Calculated properties

AcRhSi (P213), (110) surface by r2SCAN → work function 2.60 eV